Computed values

Calculations on cubic IrCoSc4 (F-43m) with DFT-r2SCAN yield a density ρ of 6.39 g/cc, a formation energy with respect to competing phases of 111 meV per atom, a cohesion energy of 5.11 eV atom⁻¹ and a density of states at the Fermi level of 0.86 per eV per atom. Calculations on cubic erbium dichloride(110) surface (F-43m) with r2SCAN+D4 yield a surface energy γ of 0.5 J m-2. With DFT-r2SCAN, we obtain for tetragonal Al4TaTiLi2 (P4/mmm) (face: (0 0 1)) an area fraction of {001} facets in the Wulff shape of 23 %. Calculations on orthorhombic SnAu4Pd5(001) surface (Cmmm) with DFT-PBEsol yield a surface energy γ of 1.5 J m-2. Calculations on tetragonal Ga4Na3KTe8 (P422) with r2SCAN+rVV10 yield a bulk modulus of 26 GPa. With r2SCAN+rVV10, we obtain for α-lithium gallate (R-3m) an elastic shear modulus of 92 GPa and an elastic modulus (E) of 227 GPa. Calculations on Ti2Cr2ZnSi7 (C2/c) with DFT-r2SCAN yield a net magnetic moment μ of 0.0 μB per atom. Calculations on Hf2NbC2 (C2/c) with DFT-r2SCAN yield a volume per atom of 14 Å^3/atom. With DFT-r2SCAN, we obtain for monoclinic AlNdSrGeO6 (C2/c) a formation energy from the elements of -3.0 eV atom⁻¹. Calculations on SrZn2Si2 (I4/mmm) (elements: metals) with DFT-r2SCAN yield a lowest formation energy of an AB + BA antisite defect pair of 0.83 eV. With r2SCAN+rVV10, we obtain for the (010) surface of AsTeS2 (P1) a surface energy γ of 0.1 J m-2. Calculations on tetragonal Ti3ScC3N (P4/nmm) with DFT-r2SCAN yield a density ρ of 4.74 g/cc, a formation energy with respect to competing phases of 32 meV per atom, a cohesion energy of 6.96 eV atom⁻¹ and a density of states at the Fermi level of 0.12 per eV per atom. With DFT-r2SCAN, we obtain for CuSbSe (Pmn21) a formation energy from the elements of -0.1 eV atom⁻¹. Calculations on NaSiAsTe (Pca21) with DFT-r2SCAN yield a formation energy from the elements of -0.5 eV atom⁻¹. With derived from HSE06, and from the study of a defect (r2SCAN, against HSE06's band edges), we obtain for substitutional Na on the Sr site in monoclinic Al2Sr3P4 (C2/c) a depth of the dopant acceptor level from the nearest band edge of 0.16 eV. With DFT-PBEsol, we obtain for orthorhombic GaCu3Ca4 (Amm2) a density ρ of 3.71 g/cc and a density of states at the Fermi level of 0.55 per eV per atom.